Relaxed structures from a DFT study of the Zr vacancy at the prismatic ⟨a⟩ edge dislocation in Zr (P63/mmc)

They can include metastable forms and reference structures, such as a clean host or a free molecule. Learned potentials proposed many of the starting structures, and made any amorphous part.

The defect in the dipole's cell (Zr647), relaxed in PBEsol with the first 424 atoms held:
647
Lattice="42.8226 0 0 1.4974 33.2304 0 0 0 10.2462" pbc="T T T"
Zr 32.232 1.549 0.002
Zr 25.672 1.623 0.001
Zr 28.947 1.563 0.002
Zr 35.514 1.585 0.002
Zr 22.397 1.718 0.001
Zr 38.797 1.658 0.001
Zr 19.105 1.843 0.001
Zr 27.325 4.314 0.002
Zr 30.59 4.271 0.002
Zr 33.858 4.281 0.002
Zr 37.131 4.336 0.002
Zr 24.057 4.397 0.002
Zr 40.414 4.427 0.001
Zr 20.778 4.509 0.001
Zr 17.471 4.646 0.001
Zr 28.981 7.032 0.002
Zr 32.212 7.011 0.002
Zr 35.45 7.041 0.002
Zr 25.745 7.098 0.002
Zr 38.702 7.116 0.001
Zr 22.488 7.199 0.002
Zr 41.988 7.227 0.001
Zr 19.185 7.325 0.002
Zr 2.51 7.369 0
Zr 5.886 7.537 -0.001
Zr 15.815 7.493 0.002
Zr 9.193 7.571 0
Zr 12.492 7.559 0
Zr 27.467 9.833 0.002
Zr 30.615 9.784 0.002
Zr 33.768 9.786 0.002
Zr 36.917 9.84 0.002
Zr 24.33 9.92 0.002
Zr 40.05 9.937 0.001
Zr 21.213 10.041 0.002
Zr 43.151 10.082 0
Zr 18.153 10.219 0.001
Zr 3.355 10.304 0
Zr 6.324 10.525 0
Zr 15.158 10.459 0
Zr 9.267 10.57 -0.001
Zr 12.204 10.558 0.001
Zr 29.077 12.608 0.002
Zr 32.178 12.577 0.002
Zr 35.278 12.61 0.002
Zr 25.98 12.685 0.002
Zr 38.373 12.695 0.002
Zr 22.896 12.801 0.002
Zr 41.447 12.831 0.001
Zr 1.659 13.036 0
Zr 19.847 12.976 0.001
Zr 4.687 13.236 0
Zr 16.818 13.181 0.001
Zr 7.727 13.33 0
Zr 10.751 13.344 0
Zr 13.777 13.309 0.001
Zr 30.638 15.406 0.002
Zr 33.693 15.406 0.002
Zr 27.572 15.465 0.002
Zr 36.757 15.468 0.002
Zr 24.507 15.57 0.001
Zr 39.818 15.588 0.002
Zr 21.46 15.733 0.001
Zr 42.86 15.772 0.001
Zr 18.414 15.911 0.001
Zr 3.085 15.954 0
Zr 15.351 16.044 0
Zr 32.156 18.249 0.002
Zr 26.093 18.335 0.001
Zr 29.136 18.255 0.001
Zr 35.175 18.259 0.002
Zr 38.214 18.342 0.002
Zr 23.054 18.491 0.001
Zr 41.251 18.511 0.001
Zr 19.999 18.65 0.001
Zr 27.659 21.09 0.001
Zr 30.646 21.107 0.002
Zr 33.649 21.113 0.002
Zr 36.638 21.099 0.002
Zr 24.653 21.218 0.001
Zr 39.639 21.227 0.002
Zr 21.606 21.376 0
Zr 26.25 23.966 0.001
Zr 29.192 23.987 0.002
Zr 32.144 23.988 0.002
Zr 35.098 23.994 0.003
Zr 38.037 23.979 0.003
Zr 23.232 24.093 0
Zr 25.383 26.79 0
Zr 28.746 26.793 0
Zr 32.094 26.797 0.001
Zr 35.438 26.797 0.002
Zr 38.808 26.79 0.002
Zr 22.065 26.892 0
Zr 27.112 29.431 0.001
Zr 30.425 29.421 0.002
Zr 33.754 29.421 0.002
Zr 37.078 29.42 0.001
Zr 23.828 29.511 0.001
Zr 28.782 32.109 0.001
Zr 32.086 32.084 0.002
Zr 35.396 32.091 0.002
Zr 38.689 32.14 0.002
Zr 25.501 32.178 0.001
Zr 22.217 32.285 0.001
Zr 27.29 0.741 2.563
Zr 30.582 0.717 2.563
Zr 33.878 0.727 2.563
Zr 24.01 0.812 2.562
Zr 37.167 0.782 2.563
Zr 20.722 0.927 2.562
Zr 28.945 3.427 2.563
Zr 32.221 3.416 2.563
Zr 35.497 3.45 2.563
Zr 25.674 3.481 2.563
Zr 38.778 3.525 2.563
Zr 22.4 3.577 2.563
Zr 42.074 3.641 2.563
Zr 19.111 3.702 2.562
Zr 15.829 3.793 2.562
Zr 30.59 6.118 2.563
Zr 33.822 6.127 2.563
Zr 24.126 6.227 2.563
Zr 27.36 6.154 2.563
Zr 37.06 6.177 2.563
Zr 20.871 6.325 2.563
Zr 40.314 6.259 2.563
Zr 0.78 6.364 2.562
Zr 4.149 6.444 2.561
Zr 10.855 6.436 2.562
Zr 14.204 6.439 2.563
Zr 17.565 6.43 2.563
Zr 32.183 8.837 2.564
Zr 25.886 8.916 2.563
Zr 29.029 8.854 2.564
Zr 35.339 8.866 2.564
Zr 38.481 8.937 2.563
Zr 22.765 9.011 2.563
Zr 41.598 9.038 2.562
Zr 19.672 9.122 2.563
Zr 1.852 9.156 2.561
Zr 7.788 9.242 2.561
Zr 10.742 9.245 2.56
Zr 13.693 9.245 2.559
Zr 4.849 9.253 2.56
Zr 16.643 9.253 2.563
Zr 27.494 11.63 2.563
Zr 30.61 11.58 2.564
Zr 33.733 11.583 2.563
Zr 36.851 11.641 2.563
Zr 24.39 11.719 2.563
Zr 39.957 11.738 2.563
Zr 21.299 11.835 2.563
Zr 43.042 11.869 2.562
Zr 3.256 12.031 2.561
Zr 18.245 11.991 2.562
Zr 6.252 12.135 2.561
Zr 9.245 12.12 2.561
Zr 12.247 12.128 2.562
Zr 15.234 12.129 2.562
Zr 32.161 14.324 2.564
Zr 25.983 14.445 2.563
Zr 29.068 14.361 2.563
Zr 35.254 14.362 2.564
Zr 38.341 14.453 2.564
Zr 22.905 14.56 2.562
Zr 41.419 14.58 2.563
Zr 19.847 14.716 2.562
Zr 1.649 14.751 2.562
Zr 4.686 14.91 2.562
Zr 16.806 14.877 2.562
Zr 13.764 14.97 2.562
Zr 30.622 17.101 2.563
Zr 33.682 17.101 2.564
Zr 27.554 17.172 2.563
Zr 36.75 17.173 2.564
Zr 24.488 17.296 2.563
Zr 39.817 17.304 2.563
Zr 21.44 17.472 2.562
Zr 42.862 17.494 2.562
Zr 18.396 17.64 2.562
Zr 29.122 19.912 2.563
Zr 32.146 19.887 2.563
Zr 35.17 19.91 2.563
Zr 26.08 20.024 2.562
Zr 38.212 20.021 2.564
Zr 23.052 20.226 2.562
Zr 41.238 20.234 2.563
Zr 20.008 20.408 2.561
Zr 27.732 22.744 2.562
Zr 30.681 22.669 2.563
Zr 33.617 22.665 2.564
Zr 36.563 22.726 2.563
Zr 24.744 22.982 2.562
Zr 39.538 22.972 2.564
Zr 21.695 23.168 2.561
Zr 27.134 25.717 2.561
Zr 30.45 25.669 2.563
Zr 33.748 25.666 2.564
Zr 37.06 25.709 2.564
Zr 23.76 25.888 2.561
Zr 28.781 28.512 2.563
Zr 32.09 28.497 2.563
Zr 35.4 28.51 2.563
Zr 25.473 28.568 2.562
Zr 38.716 28.563 2.563
Zr 22.161 28.705 2.562
Zr 30.427 31.237 2.563
Zr 33.737 31.235 2.563
Zr 27.125 31.271 2.563
Zr 37.046 31.26 2.563
Zr 23.836 31.37 2.562
Zr 32.232 1.549 5.125
Zr 25.672 1.623 5.125
Zr 28.947 1.563 5.125
Zr 35.515 1.585 5.125
Zr 22.397 1.718 5.124
Zr 38.797 1.658 5.125
Zr 19.105 1.843 5.124
Zr 27.325 4.314 5.125
Zr 30.59 4.271 5.125
Zr 33.857 4.28 5.125
Zr 37.131 4.336 5.125
Zr 24.057 4.397 5.125
Zr 40.414 4.427 5.124
Zr 20.778 4.509 5.124
Zr 17.471 4.646 5.124
Zr 28.981 7.032 5.125
Zr 32.212 7.011 5.125
Zr 35.45 7.041 5.125
Zr 25.745 7.098 5.125
Zr 38.702 7.116 5.125
Zr 22.489 7.199 5.125
Zr 41.988 7.227 5.124
Zr 19.185 7.325 5.125
Zr 2.51 7.369 5.123
Zr 5.886 7.537 5.122
Zr 15.815 7.493 5.125
Zr 9.193 7.571 5.123
Zr 12.492 7.559 5.123
Zr 27.467 9.833 5.125
Zr 30.615 9.784 5.125
Zr 33.768 9.786 5.125
Zr 36.917 9.84 5.125
Zr 24.33 9.92 5.125
Zr 40.05 9.937 5.124
Zr 21.213 10.041 5.125
Zr 43.151 10.082 5.123
Zr 18.153 10.219 5.124
Zr 3.355 10.304 5.123
Zr 6.324 10.525 5.123
Zr 15.158 10.459 5.123
Zr 9.267 10.57 5.123
Zr 12.204 10.558 5.124
Zr 29.077 12.608 5.125
Zr 32.178 12.577 5.125
Zr 35.278 12.609 5.125
Zr 25.98 12.685 5.125
Zr 38.373 12.694 5.125
Zr 22.896 12.801 5.125
Zr 41.447 12.831 5.124
Zr 1.659 13.036 5.123
Zr 19.847 12.975 5.125
Zr 4.687 13.236 5.123
Zr 16.818 13.181 5.124
Zr 7.727 13.33 5.123
Zr 10.75 13.344 5.123
Zr 13.776 13.309 5.124
Zr 30.638 15.406 5.125
Zr 33.693 15.406 5.125
Zr 27.572 15.465 5.125
Zr 36.757 15.468 5.125
Zr 24.507 15.57 5.124
Zr 39.818 15.588 5.125
Zr 21.46 15.733 5.124
Zr 42.86 15.772 5.124
Zr 18.414 15.911 5.124
Zr 3.085 15.954 5.123
Zr 15.351 16.044 5.124
Zr 32.156 18.248 5.125
Zr 26.093 18.335 5.124
Zr 29.136 18.255 5.125
Zr 35.175 18.259 5.125
Zr 38.214 18.342 5.125
Zr 23.054 18.491 5.124
Zr 41.251 18.511 5.124
Zr 19.999 18.65 5.124
Zr 27.658 21.09 5.124
Zr 30.646 21.107 5.125
Zr 33.649 21.112 5.125
Zr 36.638 21.099 5.125
Zr 24.653 21.218 5.124
Zr 39.639 21.227 5.125
Zr 21.606 21.376 5.123
Zr 26.25 23.966 5.124
Zr 29.192 23.987 5.125
Zr 32.144 23.988 5.126
Zr 35.098 23.993 5.126
Zr 38.036 23.979 5.126
Zr 23.232 24.093 5.123
Zr 25.383 26.79 5.123
Zr 28.746 26.793 5.123
Zr 32.094 26.797 5.125
Zr 35.438 26.797 5.125
Zr 38.808 26.79 5.125
Zr 22.065 26.892 5.123
Zr 27.111 29.431 5.124
Zr 30.425 29.421 5.125
Zr 33.754 29.421 5.125
Zr 37.078 29.42 5.124
Zr 23.828 29.511 5.124
Zr 28.782 32.109 5.125
Zr 32.086 32.084 5.125
Zr 35.396 32.091 5.125
Zr 38.689 32.14 5.125
Zr 25.501 32.178 5.124
Zr 22.217 32.285 5.124
Zr 27.29 0.741 7.686
Zr 30.582 0.717 7.686
Zr 33.878 0.727 7.686
Zr 24.01 0.812 7.685
Zr 37.167 0.782 7.686
Zr 20.722 0.927 7.685
Zr 28.945 3.427 7.686
Zr 32.221 3.416 7.686
Zr 35.497 3.45 7.686
Zr 25.674 3.481 7.686
Zr 38.778 3.526 7.686
Zr 22.4 3.577 7.686
Zr 42.074 3.641 7.686
Zr 19.111 3.702 7.685
Zr 15.829 3.793 7.685
Zr 30.59 6.118 7.686
Zr 33.822 6.127 7.686
Zr 24.126 6.227 7.686
Zr 27.36 6.154 7.686
Zr 37.06 6.177 7.686
Zr 20.871 6.325 7.686
Zr 40.314 6.259 7.686
Zr 0.78 6.364 7.685
Zr 4.149 6.444 7.684
Zr 10.855 6.436 7.685
Zr 14.203 6.439 7.686
Zr 17.565 6.43 7.686
Zr 32.183 8.837 7.687
Zr 25.886 8.916 7.686
Zr 29.029 8.854 7.687
Zr 35.339 8.866 7.687
Zr 38.481 8.937 7.686
Zr 22.765 9.011 7.686
Zr 41.598 9.038 7.685
Zr 19.672 9.122 7.686
Zr 1.852 9.156 7.684
Zr 7.788 9.242 7.684
Zr 10.742 9.245 7.683
Zr 13.693 9.245 7.682
Zr 4.849 9.253 7.683
Zr 16.643 9.253 7.686
Zr 27.495 11.63 7.686
Zr 30.61 11.58 7.687
Zr 33.733 11.583 7.687
Zr 36.851 11.641 7.686
Zr 24.39 11.719 7.686
Zr 39.957 11.738 7.686
Zr 21.299 11.835 7.686
Zr 43.042 11.869 7.685
Zr 3.256 12.031 7.684
Zr 18.245 11.991 7.685
Zr 6.252 12.135 7.684
Zr 9.245 12.12 7.684
Zr 12.247 12.129 7.685
Zr 15.234 12.129 7.685
Zr 32.161 14.324 7.687
Zr 25.983 14.445 7.686
Zr 29.068 14.36 7.687
Zr 35.254 14.362 7.687
Zr 38.341 14.453 7.687
Zr 22.905 14.56 7.686
Zr 41.419 14.58 7.686
Zr 19.847 14.716 7.685
Zr 1.649 14.751 7.685
Zr 4.686 14.91 7.685
Zr 16.806 14.877 7.685
Zr 13.764 14.969 7.685
Zr 30.622 17.101 7.686
Zr 33.682 17.101 7.687
Zr 27.554 17.172 7.686
Zr 36.75 17.173 7.687
Zr 24.488 17.296 7.686
Zr 39.817 17.304 7.686
Zr 21.44 17.472 7.685
Zr 42.862 17.494 7.685
Zr 18.396 17.64 7.685
Zr 29.122 19.912 7.686
Zr 32.146 19.887 7.686
Zr 35.17 19.909 7.687
Zr 26.08 20.024 7.685
Zr 38.212 20.021 7.687
Zr 23.052 20.226 7.685
Zr 41.238 20.234 7.686
Zr 20.008 20.408 7.684
Zr 27.732 22.744 7.686
Zr 30.681 22.669 7.686
Zr 33.617 22.665 7.686
Zr 36.563 22.726 7.686
Zr 24.745 22.982 7.685
Zr 39.538 22.973 7.687
Zr 21.695 23.168 7.684
Zr 27.134 25.717 7.684
Zr 30.45 25.669 7.686
Zr 33.748 25.666 7.687
Zr 37.06 25.709 7.687
Zr 23.76 25.888 7.684
Zr 28.781 28.512 7.686
Zr 32.09 28.497 7.686
Zr 35.4 28.51 7.686
Zr 25.473 28.568 7.685
Zr 38.716 28.563 7.686
Zr 22.161 28.705 7.685
Zr 30.427 31.237 7.686
Zr 33.737 31.235 7.686
Zr 27.125 31.271 7.686
Zr 37.046 31.26 7.686
Zr 23.836 31.37 7.685
Zr 42.1 1.767 0.001
Zr 2.604 1.896 0.001
Zr 15.811 1.949 0.001
Zr 5.905 1.979 0
Zr 9.2 1.998 0
Zr 12.505 1.984 0
Zr 0.898 4.547 0.001
Zr 4.233 4.681 0
Zr 7.544 4.729 0
Zr 10.85 4.735 0
Zr 14.158 4.71 0.001
Zr 6.154 16.078 0.001
Zr 9.221 16.134 0
Zr 12.282 16.126 0
Zr 1.486 18.679 0
Zr 4.569 18.805 0
Zr 16.923 18.773 0.001
Zr 7.655 18.88 0
Zr 10.746 18.907 0
Zr 13.837 18.868 0
Zr 42.684 21.389 0.002
Zr 2.952 21.517 0.001
Zr 18.52 21.497 0
Zr 6.066 21.617 0.001
Zr 15.417 21.594 0
Zr 9.18 21.655 0.001
Zr 12.295 21.658 0
Zr 41.048 24.099 0.002
Zr 1.315 24.212 0.002
Zr 20.145 24.205 0
Zr 4.432 24.306 0.001
Zr 17.026 24.301 0
Zr 7.572 24.398 0.001
Zr 10.735 24.423 0.001
Zr 13.891 24.367 0.001
Zr 42.17 26.886 0.002
Zr 2.633 26.99 0.001
Zr 18.801 26.991 0
Zr 5.901 27.051 0.001
Zr 9.113 27.106 -0.001
Zr 12.312 27.093 0.001
Zr 15.56 27.07 0
Zr 40.379 29.477 0.001
Zr 20.537 29.637 0
Zr 43.693 29.614 0.001
Zr 4.171 29.72 0.001
Zr 17.262 29.738 0
Zr 7.48 29.776 0.001
Zr 10.68 29.806 0.001
Zr 13.986 29.797 0
Zr 41.983 32.234 0.002
Zr 2.481 32.365 0.001
Zr 5.788 32.449 0.001
Zr 18.93 32.406 0.001
Zr 9.065 32.516 0
Zr 12.345 32.5 0
Zr 15.647 32.482 0.001
Zr 40.464 0.887 2.563
Zr 0.961 1.018 2.563
Zr 17.438 1.041 2.562
Zr 4.261 1.089 2.561
Zr 7.548 1.124 2.566
Zr 10.848 1.13 2.561
Zr 14.156 1.115 2.562
Zr 2.57 3.765 2.563
Zr 5.87 3.804 2.563
Zr 9.191 3.801 2.563
Zr 12.514 3.804 2.562
Zr 7.513 6.432 2.562
Zr 7.721 14.976 2.562
Zr 10.742 14.983 2.562
Zr 3.087 17.674 2.562
Zr 6.147 17.779 2.563
Zr 9.209 17.823 2.561
Zr 12.265 17.823 2.563
Zr 15.33 17.759 2.562
Zr 1.462 20.436 2.565
Zr 16.923 20.538 2.563
Zr 4.542 20.569 2.562
Zr 7.634 20.622 2.558
Zr 10.729 20.647 2.559
Zr 13.826 20.627 2.561
Zr 42.581 23.185 2.564
Zr 2.874 23.323 2.565
Zr 18.58 23.298 2.562
Zr 6.018 23.421 2.577
Zr 15.439 23.396 2.564
Zr 9.148 23.461 2.558
Zr 12.285 23.459 2.572
Zr 40.45 25.893 2.564
Zr 20.446 26.016 2.561
Zr 43.788 26.027 2.561
Zr 4.252 26.14 2.567
Zr 17.179 26.12 2.559
Zr 7.499 26.204 2.573
Zr 10.704 26.226 2.582
Zr 13.934 26.203 2.566
Zr 42.053 28.705 2.563
Zr 2.522 28.827 2.559
Zr 18.879 28.819 2.562
Zr 5.825 28.903 2.553
Zr 9.082 28.93 2.576
Zr 15.617 28.911 2.559
Zr 12.333 28.953 2.552
Zr 40.349 31.347 2.563
Zr 20.543 31.496 2.562
Zr 43.666 31.489 2.561
Zr 4.137 31.59 2.558
Zr 7.434 31.628 2.571
Zr 17.27 31.599 2.561
Zr 10.701 31.655 2.573
Zr 14 31.663 2.558
Zr 42.102 1.765 5.124
Zr 2.605 1.892 5.124
Zr 15.81 1.946 5.124
Zr 5.902 1.96 5.124
Zr 9.201 1.978 5.123
Zr 12.503 1.979 5.123
Zr 0.899 4.546 5.124
Zr 4.234 4.677 5.123
Zr 7.544 4.719 5.123
Zr 10.849 4.73 5.123
Zr 14.157 4.708 5.124
Zr 6.154 16.083 5.123
Zr 9.221 16.14 5.123
Zr 12.281 16.131 5.123
Zr 1.488 18.682 5.123
Zr 4.572 18.812 5.123
Zr 16.921 18.775 5.124
Zr 7.661 18.895 5.123
Zr 10.74 18.919 5.123
Zr 13.834 18.874 5.123
Zr 42.689 21.393 5.125
Zr 2.966 21.529 5.124
Zr 18.515 21.5 5.123
Zr 6.085 21.628 5.123
Zr 15.405 21.602 5.123
Zr 9.178 21.699 5.124
Zr 12.282 21.665 5.123
Zr 41.05 24.1 5.125
Zr 1.322 24.219 5.124
Zr 20.143 24.205 5.123
Zr 4.452 24.332 5.124
Zr 17.019 24.307 5.123
Zr 7.635 24.429 5.125
Zr 10.693 24.429 5.124
Zr 13.869 24.387 5.124
Zr 42.17 26.886 5.125
Zr 2.627 26.998 5.124
Zr 18.8 26.991 5.123
Zr 5.882 27.093 5.123
Zr 12.329 27.138 5.124
Zr 15.566 27.076 5.123
Zr 40.381 29.477 5.125
Zr 20.535 29.637 5.123
Zr 43.696 29.617 5.124
Zr 4.183 29.71 5.124
Zr 7.43 29.73 5.123
Zr 17.258 29.742 5.123
Zr 10.73 29.753 5.124
Zr 13.97 29.784 5.123
Zr 41.985 32.234 5.125
Zr 2.483 32.359 5.124
Zr 5.78 32.434 5.124
Zr 18.928 32.406 5.124
Zr 9.063 32.467 5.123
Zr 12.352 32.484 5.123
Zr 15.644 32.474 5.124
Zr 40.465 0.887 7.686
Zr 0.962 1.018 7.685
Zr 17.438 1.041 7.685
Zr 4.261 1.088 7.686
Zr 7.548 1.124 7.68
Zr 10.848 1.13 7.686
Zr 14.156 1.115 7.684
Zr 2.57 3.765 7.685
Zr 5.87 3.804 7.684
Zr 9.191 3.801 7.683
Zr 12.514 3.804 7.684
Zr 7.513 6.431 7.683
Zr 7.721 14.977 7.684
Zr 10.741 14.983 7.684
Zr 3.087 17.674 7.684
Zr 6.147 17.779 7.684
Zr 9.209 17.823 7.685
Zr 12.265 17.823 7.684
Zr 15.33 17.759 7.684
Zr 1.462 20.436 7.684
Zr 16.924 20.538 7.683
Zr 4.542 20.568 7.685
Zr 7.635 20.622 7.689
Zr 10.729 20.647 7.688
Zr 13.826 20.627 7.685
Zr 42.582 23.185 7.686
Zr 2.874 23.323 7.683
Zr 18.58 23.298 7.684
Zr 6.017 23.42 7.671
Zr 15.439 23.396 7.682
Zr 9.148 23.462 7.691
Zr 12.285 23.459 7.675
Zr 40.45 25.893 7.687
Zr 20.446 26.016 7.684
Zr 43.788 26.027 7.688
Zr 4.252 26.14 7.681
Zr 17.18 26.12 7.686
Zr 7.498 26.204 7.674
Zr 10.704 26.227 7.662
Zr 13.934 26.202 7.68
Zr 42.053 28.705 7.686
Zr 2.523 28.828 7.689
Zr 18.879 28.819 7.684
Zr 5.825 28.904 7.694
Zr 9.083 28.931 7.67
Zr 15.617 28.911 7.687
Zr 12.333 28.953 7.694
Zr 40.349 31.347 7.686
Zr 20.543 31.496 7.685
Zr 43.666 31.489 7.687
Zr 4.137 31.59 7.689
Zr 7.434 31.628 7.676
Zr 17.27 31.599 7.686
Zr 10.701 31.655 7.674
Zr 14 31.663 7.689

The defect in the perfect supercell (Zr255), relaxed in PBEsol with the first 38 atoms held:
255
Lattice="25.4644 0 0 12.7322 22.0528 0 0 0 10.2462" pbc="T T T"
Zr 12.732 1.838 0
Zr 12.732 7.351 0
Zr 11.141 10.108 0
Zr 14.324 10.108 0
Zr 19.098 12.864 0
Zr 31.83 12.864 0
Zr 23.873 15.621 0
Zr 27.056 15.621 0
Zr 25.464 18.377 0
Zr 12.732 3.676 2.562
Zr 12.732 9.189 2.562
Zr 7.958 11.945 2.562
Zr 17.507 11.945 2.562
Zr 22.281 14.702 2.562
Zr 25.464 14.702 2.562
Zr 28.648 14.702 2.562
Zr 23.873 17.459 2.562
Zr 27.056 17.459 2.562
Zr 25.464 20.215 2.562
Zr 12.732 1.838 5.123
Zr 12.732 7.351 5.123
Zr 11.141 10.108 5.123
Zr 14.324 10.108 5.123
Zr 19.098 12.864 5.123
Zr 31.83 12.864 5.123
Zr 23.873 15.621 5.123
Zr 27.056 15.621 5.123
Zr 25.464 18.377 5.123
Zr 12.732 3.676 7.685
Zr 12.732 9.189 7.685
Zr 7.958 11.945 7.685
Zr 17.507 11.945 7.685
Zr 22.281 14.702 7.685
Zr 25.464 14.702 7.685
Zr 28.648 14.702 7.685
Zr 23.873 17.459 7.685
Zr 27.056 17.459 7.685
Zr 25.464 20.215 7.685
Zr 9.539 1.837 0
Zr 15.926 1.838 0
Zr 19.119 1.848 0.001
Zr 3.139 1.87 -0.001
Zr 22.322 1.871 0.001
Zr 27.064 4.544 0
Zr 7.948 4.596 -0.001
Zr 11.138 4.593 0
Zr 14.328 4.593 0.001
Zr 17.518 4.598 0.001
Zr 20.719 4.58 0.001
Zr 6.363 7.342 -0.001
Zr 9.547 7.35 0
Zr 19.103 7.341 0
Zr 22.285 7.328 -0.001
Zr 25.464 7.316 0
Zr 15.918 7.35 0
Zr 7.955 10.106 0
Zr 17.51 10.106 0
Zr 20.696 10.099 0
Zr 23.875 10.093 0
Zr 27.054 10.093 0
Zr 30.233 10.099 0
Zr 9.55 12.869 0
Zr 12.733 12.867 0
Zr 15.916 12.868 0
Zr 22.283 12.861 0
Zr 25.465 12.859 0
Zr 28.647 12.861 0
Zr 11.149 15.629 0
Zr 14.318 15.629 0
Zr 17.503 15.631 0
Zr 20.688 15.624 0
Zr 30.242 15.624 0.001
Zr 33.428 15.63 0
Zr 12.734 18.41 0.001
Zr 15.898 18.391 -0.001
Zr 19.087 18.387 0
Zr 22.277 18.38 0
Zr 28.653 18.381 0
Zr 31.844 18.387 0
Zr 35.032 18.391 0
Zr 20.675 21.14 0
Zr 23.87 21.135 0
Zr 27.06 21.135 0.001
Zr 30.254 21.141 0
Zr 17.476 21.152 0
Zr 33.452 21.152 0
Zr 36.653 21.151 0.002
Zr 1.573 0.928 2.537
Zr 23.889 0.929 2.54
Zr 25.464 3.656 2.537
Zr 4.752 0.929 2.554
Zr 7.945 0.92 2.562
Zr 11.136 0.919 2.561
Zr 14.326 0.92 2.561
Zr 17.517 0.92 2.563
Zr 20.71 0.928 2.554
Zr 3.175 3.671 2.571
Zr 6.372 3.68 2.562
Zr 9.548 3.675 2.561
Zr 15.916 3.676 2.561
Zr 19.092 3.681 2.565
Zr 22.288 3.671 2.574
Zr 4.781 6.435 2.562
Zr 7.961 6.434 2.563
Zr 11.14 6.432 2.561
Zr 14.322 6.432 2.561
Zr 17.501 6.435 2.564
Zr 20.682 6.435 2.565
Zr 23.874 6.407 2.552
Zr 27.053 6.409 2.554
Zr 6.365 9.188 2.561
Zr 9.549 9.189 2.561
Zr 15.914 9.189 2.562
Zr 19.098 9.188 2.561
Zr 22.285 9.178 2.563
Zr 25.463 9.174 2.558
Zr 28.642 9.178 2.562
Zr 11.14 11.945 2.561
Zr 14.324 11.944 2.562
Zr 20.691 11.942 2.561
Zr 23.873 11.938 2.56
Zr 27.054 11.939 2.56
Zr 30.237 11.941 2.561
Zr 9.55 14.703 2.561
Zr 12.732 14.696 2.564
Zr 15.914 14.702 2.561
Zr 19.095 14.704 2.561
Zr 31.833 14.704 2.561
Zr 11.142 17.451 2.565
Zr 14.322 17.451 2.565
Zr 17.499 17.468 2.562
Zr 20.684 17.463 2.56
Zr 30.244 17.462 2.561
Zr 33.428 17.468 2.562
Zr 12.731 20.224 2.573
Zr 15.894 20.229 2.552
Zr 19.084 20.222 2.558
Zr 22.274 20.218 2.56
Zr 28.653 20.218 2.561
Zr 31.843 20.222 2.558
Zr 35.032 20.229 2.555
Zr 3.157 1.819 5.122
Zr 6.353 1.838 5.122
Zr 9.543 1.837 5.123
Zr 15.921 1.837 5.123
Zr 19.111 1.838 5.123
Zr 22.307 1.819 5.124
Zr 25.464 1.838 5.12
Zr 4.771 4.593 5.12
Zr 7.957 4.594 5.122
Zr 11.14 4.593 5.123
Zr 14.325 4.593 5.123
Zr 17.508 4.594 5.124
Zr 20.693 4.593 5.124
Zr 23.903 4.581 5.122
Zr 27.026 4.582 5.123
Zr 22.29 7.34 5.123
Zr 28.64 7.34 5.122
Zr 6.365 7.351 5.122
Zr 9.551 7.352 5.123
Zr 15.914 7.352 5.123
Zr 19.1 7.352 5.123
Zr 25.464 7.358 5.123
Zr 7.956 10.108 5.123
Zr 17.509 10.107 5.123
Zr 20.694 10.103 5.123
Zr 23.876 10.107 5.123
Zr 27.052 10.107 5.123
Zr 30.235 10.103 5.123
Zr 9.549 12.867 5.123
Zr 12.733 12.863 5.123
Zr 15.916 12.866 5.123
Zr 22.282 12.864 5.123
Zr 25.465 12.865 5.123
Zr 28.647 12.864 5.123
Zr 11.141 15.622 5.123
Zr 14.325 15.622 5.123
Zr 17.505 15.627 5.123
Zr 20.69 15.622 5.123
Zr 30.24 15.623 5.124
Zr 33.425 15.627 5.123
Zr 12.732 18.381 5.124
Zr 15.91 18.39 5.123
Zr 19.1 18.381 5.123
Zr 22.282 18.377 5.123
Zr 28.648 18.378 5.123
Zr 31.831 18.382 5.123
Zr 35.02 18.389 5.123
Zr 17.513 21.131 5.123
Zr 20.687 21.132 5.123
Zr 23.872 21.134 5.123
Zr 27.058 21.134 5.124
Zr 30.242 21.132 5.123
Zr 33.416 21.131 5.123
Zr 14.327 21.167 5.122
Zr 36.602 21.166 5.124
Zr 1.573 0.928 7.703
Zr 4.751 0.928 7.692
Zr 7.945 0.919 7.684
Zr 11.136 0.919 7.685
Zr 14.326 0.92 7.685
Zr 17.517 0.92 7.684
Zr 20.71 0.928 7.693
Zr 23.89 0.929 7.71
Zr 3.175 3.671 7.672
Zr 6.371 3.68 7.68
Zr 9.547 3.675 7.686
Zr 15.915 3.676 7.686
Zr 19.092 3.681 7.683
Zr 22.288 3.671 7.674
Zr 25.464 3.654 7.704
Zr 4.781 6.434 7.68
Zr 7.961 6.434 7.682
Zr 11.14 6.432 7.685
Zr 14.322 6.432 7.685
Zr 17.502 6.435 7.682
Zr 20.681 6.435 7.682
Zr 23.874 6.407 7.692
Zr 27.052 6.408 7.692
Zr 6.365 9.187 7.686
Zr 9.549 9.189 7.685
Zr 15.914 9.189 7.685
Zr 19.098 9.188 7.686
Zr 22.285 9.178 7.683
Zr 25.463 9.173 7.688
Zr 28.641 9.178 7.683
Zr 11.14 11.944 7.685
Zr 14.324 11.944 7.685
Zr 20.691 11.942 7.685
Zr 23.873 11.938 7.686
Zr 27.054 11.938 7.686
Zr 30.237 11.941 7.685
Zr 9.549 14.702 7.686
Zr 12.732 14.696 7.682
Zr 15.915 14.702 7.686
Zr 19.096 14.704 7.685
Zr 31.833 14.704 7.685
Zr 14.322 17.449 7.682
Zr 11.142 17.45 7.683
Zr 17.499 17.468 7.683
Zr 20.684 17.463 7.686
Zr 30.244 17.462 7.686
Zr 33.428 17.467 7.683
Zr 12.731 20.223 7.674
Zr 15.894 20.228 7.692
Zr 19.084 20.222 7.688
Zr 22.274 20.218 7.686
Zr 28.653 20.218 7.687
Zr 31.842 20.222 7.688
Zr 35.032 20.228 7.693
Zr 6.345 1.847 10.245
Zr 23.866 4.54 10.245
Zr 4.747 4.58 10.243
Zr 28.644 7.329 10.245
Zr 14.274 21.155 10.244
